Computed values

When a neutral Be atom interacting with a neutral Sr atom in vacuum (lowest electronic state found, unrestricted calculation) is calculated with scalar-relativistic r2SCAN, the spin-squared expectation value ⟨S²⟩ at 0.1 Å is 6.00, the spin-squared expectation value ⟨S²⟩ at 0.125 Å is 6.00, the spin-squared expectation value ⟨S²⟩ at 0.15 Å is 6.00, the spin-squared expectation value ⟨S²⟩ at 0.2 Å is 6.00, the spin-squared expectation value ⟨S²⟩ at 0.25 Å is 6.00 and the spin-squared expectation value ⟨S²⟩ at 0.3 Å is 6.01. When a neutral O atom interacting with a neutral Pb atom in vacuum (lowest electronic state found, unrestricted calculation) is calculated with scalar-relativistic r2SCAN, the spin-squared expectation value ⟨S²⟩ at 0.5 Å is 2.01, the spin-squared expectation value ⟨S²⟩ at 0.6 Å is 2.01, the spin-squared expectation value ⟨S²⟩ at 0.7 Å is 2.01, the spin-squared expectation value ⟨S²⟩ at 0.8 Å is 2.01, the spin-squared expectation value ⟨S²⟩ at 0.9 Å is 2.01 and the spin-squared expectation value ⟨S²⟩ at 1 Å is 2.01. We ran scalar-relativistic r2SCAN on a neutral Cr atom interacting with a neutral Zn atom in vacuum (lowest electronic state found, unrestricted calculation) and found that its spin-squared expectation value ⟨S²⟩ at 2 Å is 12.01, its spin-squared expectation value ⟨S²⟩ at 2.2 Å is 12.01 and its spin-squared expectation value ⟨S²⟩ at 2.4 Å is 12.01. When a neutral Ti atom interacting with a neutral Se atom in vacuum (lowest electronic state found, unrestricted calculation) is calculated with scalar-relativistic r2SCAN, the spin-squared expectation value ⟨S²⟩ at 2 Å is 2.04. When a neutral Ar atom interacting with a neutral Ba atom in vacuum (lowest electronic state found, unrestricted calculation) is calculated with scalar-relativistic r2SCAN, the spin-squared expectation value ⟨S²⟩ at 2 Å is 0.00, the spin-squared expectation value ⟨S²⟩ at 2.2 Å is 0.00, the spin-squared expectation value ⟨S²⟩ at 2.4 Å is 0.00, the spin-squared expectation value ⟨S²⟩ at 2.6 Å is 0.00, the spin-squared expectation value ⟨S²⟩ at 2.8 Å is 0.00 and the spin-squared expectation value ⟨S²⟩ at 3 Å is 0.00. When a neutral Pt atom interacting with a neutral Au atom in vacuum (lowest electronic state found, unrestricted calculation) is calculated with scalar-relativistic r2SCAN, the spin-squared expectation value ⟨S²⟩ at 1.6 Å is 0.77, the spin-squared expectation value ⟨S²⟩ at 1.8 Å is 0.77, the spin-squared expectation value ⟨S²⟩ at 2 Å is 0.77, the spin-squared expectation value ⟨S²⟩ at 2.2 Å is 0.75 and the spin-squared expectation value ⟨S²⟩ at 2.4 Å is 0.76. We ran scalar-relativistic r2SCAN on a neutral Zn atom interacting with a neutral Mo atom in vacuum (lowest electronic state found, unrestricted calculation) and found that its spin-squared expectation value ⟨S²⟩ at 1.3 Å is 2.07, its spin-squared expectation value ⟨S²⟩ at 1.4 Å is 2.07, its spin-squared expectation value ⟨S²⟩ at 1.5 Å is 6.06, its spin-squared expectation value ⟨S²⟩ at 1.6 Å is 6.08, its spin-squared expectation value ⟨S²⟩ at 1.8 Å is 12.01 and its spin-squared expectation value ⟨S²⟩ at 2 Å is 12.01. When a neutral Ge atom interacting with a neutral Sb atom in vacuum (lowest electronic state found, unrestricted calculation) is calculated with scalar-relativistic r2SCAN, the spin-squared expectation value ⟨S²⟩ at 2.2 Å is 0.76. When a neutral Si atom interacting with a neutral Co atom in vacuum (lowest electronic state found, unrestricted calculation) is calculated with scalar-relativistic r2SCAN, the spin-squared expectation value ⟨S²⟩ at 0.2 Å is 0.77, the spin-squared expectation value ⟨S²⟩ at 0.25 Å is 0.76, the spin-squared expectation value ⟨S²⟩ at 0.3 Å is 0.76, the spin-squared expectation value ⟨S²⟩ at 0.35 Å is 0.76, the spin-squared expectation value ⟨S²⟩ at 0.4 Å is 0.75 and the spin-squared expectation value ⟨S²⟩ at 0.45 Å is 3.75. We ran scalar-relativistic r2SCAN on a neutral Mn atom interacting with a neutral Ni atom in vacuum (lowest electronic state found, unrestricted calculation) and found that its spin-squared expectation value ⟨S²⟩ at 0.6 Å is 8.75, its spin-squared expectation value ⟨S²⟩ at 0.7 Å is 3.78, its spin-squared expectation value ⟨S²⟩ at 0.8 Å is 3.78, its spin-squared expectation value ⟨S²⟩ at 0.9 Å is 0.94, its spin-squared expectation value ⟨S²⟩ at 1 Å is 0.81 and its spin-squared expectation value ⟨S²⟩ at 1.1 Å is 0.76. We ran scalar-relativistic r2SCAN on a neutral Ag atom interacting with a neutral Sb atom in vacuum (lowest electronic state found, unrestricted calculation) and found that its spin-squared expectation value ⟨S²⟩ at 2.4 Å is 2.01. When a neutral Li atom interacting with a neutral Ir atom in vacuum (lowest electronic state found, unrestricted calculation) is calculated with scalar-relativistic r2SCAN, the spin-squared expectation value ⟨S²⟩ at 1.5 Å is 2.02, the spin-squared expectation value ⟨S²⟩ at 1.6 Å is 2.02, the spin-squared expectation value ⟨S²⟩ at 1.8 Å is 2.01 and the spin-squared expectation value ⟨S²⟩ at 2 Å is 2.01. We ran scalar-relativistic r2SCAN on an isolated pair of neutral Sc and Ag atoms (lowest electronic state found, spin-unrestricted) and found that its spin-squared expectation value ⟨S²⟩ at 2 Å is 2.01, its spin-squared expectation value ⟨S²⟩ at 2.2 Å is 2.01 and its spin-squared expectation value ⟨S²⟩ at 2.4 Å is 2.01. We ran scalar-relativistic r2SCAN on an isolated pair of neutral Li and Si atoms (lowest electronic state found, spin-unrestricted) and found that its spin-squared expectation value ⟨S²⟩ at 1.2 Å is 0.77, its spin-squared expectation value ⟨S²⟩ at 1.3 Å is 0.77, its spin-squared expectation value ⟨S²⟩ at 1.4 Å is 3.75, its spin-squared expectation value ⟨S²⟩ at 1.5 Å is 3.75, its spin-squared expectation value ⟨S²⟩ at 1.6 Å is 3.75 and its spin-squared expectation value ⟨S²⟩ at 1.8 Å is 3.75. When a neutral Rb atom interacting with a neutral W atom in vacuum (lowest electronic state found, unrestricted calculation) is calculated with scalar-relativistic r2SCAN, the spin-squared expectation value ⟨S²⟩ at 0.8 Å is 0.75, the spin-squared expectation value ⟨S²⟩ at 0.9 Å is 0.75, the spin-squared expectation value ⟨S²⟩ at 1 Å is 3.76, the spin-squared expectation value ⟨S²⟩ at 1.1 Å is 0.76, the spin-squared expectation value ⟨S²⟩ at 1.2 Å is 0.76 and the spin-squared expectation value ⟨S²⟩ at 1.3 Å is 3.76. We ran scalar-relativistic r2SCAN on a neutral S atom interacting with a neutral Mn atom in vacuum (lowest electronic state found, unrestricted calculation) and found that its spin-squared expectation value ⟨S²⟩ at 1.1 Å is 8.75, its spin-squared expectation value ⟨S²⟩ at 1.2 Å is 8.76, its spin-squared expectation value ⟨S²⟩ at 1.3 Å is 8.76, its spin-squared expectation value ⟨S²⟩ at 1.4 Å is 8.76, its spin-squared expectation value ⟨S²⟩ at 1.5 Å is 8.77 and its spin-squared expectation value ⟨S²⟩ at 1.6 Å is 8.79. When a neutral Ar atom interacting with a neutral Br atom in vacuum (lowest electronic state found, unrestricted calculation) is calculated with scalar-relativistic r2SCAN, the spin-squared expectation value ⟨S²⟩ at 1.8 Å is 0.75, the spin-squared expectation value ⟨S²⟩ at 2 Å is 0.75, the spin-squared expectation value ⟨S²⟩ at 2.2 Å is 0.75, the spin-squared expectation value ⟨S²⟩ at 2.4 Å is 0.75, the spin-squared expectation value ⟨S²⟩ at 2.6 Å is 0.75 and the spin-squared expectation value ⟨S²⟩ at 2.8 Å is 0.75. We ran scalar-relativistic r2SCAN on a neutral K atom interacting with a neutral Nb atom in vacuum (lowest electronic state found, unrestricted calculation) and found that its spin-squared expectation value ⟨S²⟩ at 1.2 Å is 6.01, its spin-squared expectation value ⟨S²⟩ at 1.3 Å is 6.02, its spin-squared expectation value ⟨S²⟩ at 1.4 Å is 6.02, its spin-squared expectation value ⟨S²⟩ at 1.5 Å is 6.02, its spin-squared expectation value ⟨S²⟩ at 1.6 Å is 6.03 and its spin-squared expectation value ⟨S²⟩ at 1.8 Å is 6.05. We ran scalar-relativistic r2SCAN on a neutral S atom interacting with a neutral Re atom in vacuum (lowest electronic state found, unrestricted calculation) and found that its spin-squared expectation value ⟨S²⟩ at 2 Å is 8.77. When a neutral S atom interacting with a neutral I atom in vacuum (lowest electronic state found, unrestricted calculation) is calculated with scalar-relativistic r2SCAN, the spin-squared expectation value ⟨S²⟩ at 0.6 Å is 3.76, the spin-squared expectation value ⟨S²⟩ at 0.7 Å is 3.76, the spin-squared expectation value ⟨S²⟩ at 0.8 Å is 3.76, the spin-squared expectation value ⟨S²⟩ at 0.9 Å is 3.76, the spin-squared expectation value ⟨S²⟩ at 1 Å is 0.76 and the spin-squared expectation value ⟨S²⟩ at 1.1 Å is 0.76. We ran scalar-relativistic r2SCAN on an isolated pair of neutral In and Xe atoms (lowest electronic state found, spin-unrestricted) and found that its spin-squared expectation value ⟨S²⟩ at 0.8 Å is 3.77, its spin-squared expectation value ⟨S²⟩ at 0.9 Å is 0.76, its spin-squared expectation value ⟨S²⟩ at 1 Å is 0.77, its spin-squared expectation value ⟨S²⟩ at 1.1 Å is 0.76, its spin-squared expectation value ⟨S²⟩ at 1.2 Å is 0.76 and its spin-squared expectation value ⟨S²⟩ at 1.3 Å is 0.76. When a neutral Cd atom interacting with a neutral W atom in vacuum (lowest electronic state found, unrestricted calculation) is calculated with scalar-relativistic r2SCAN, the spin-squared expectation value ⟨S²⟩ at 2.6 Å is 12.02. We ran scalar-relativistic r2SCAN on a neutral Kr atom interacting with a neutral Ir atom in vacuum (lowest electronic state found, unrestricted calculation) and found that its spin-squared expectation value ⟨S²⟩ at 2.4 Å is 3.76, its spin-squared expectation value ⟨S²⟩ at 2.6 Å is 3.76 and its spin-squared expectation value ⟨S²⟩ at 2.8 Å is 3.75. When a neutral C atom interacting with a neutral Cl atom in vacuum (lowest electronic state found, unrestricted calculation) is calculated with scalar-relativistic r2SCAN, the spin-squared expectation value ⟨S²⟩ at 0.35 Å is 0.76, the spin-squared expectation value ⟨S²⟩ at 0.4 Å is 0.76, the spin-squared expectation value ⟨S²⟩ at 0.45 Å is 0.76, the spin-squared expectation value ⟨S²⟩ at 0.5 Å is 0.76, the spin-squared expectation value ⟨S²⟩ at 0.6 Å is 3.75 and the spin-squared expectation value ⟨S²⟩ at 0.7 Å is 3.76.